Computed values

Task: estimate the SCAN+rVV10 result for Fe$_3$Co$_8$Pd$_2$ (C2/m).
Answer: net magnetic moment 1.8 μB per atom

Q: What does r2SCAN+D3(BJ)-ATM give for tetragonal triuranium silicide?
A: The density of states within about 0.2 eV of the Fermi level is 1.848 states/eV per atom.